crystal & space group & case & functional & calculated band gap [eV] \\
\hline
CuAg4La5(110) surface & #123 & slab thickness = 10.4 Å & HSE06 hybrid DFT & 0.0 \\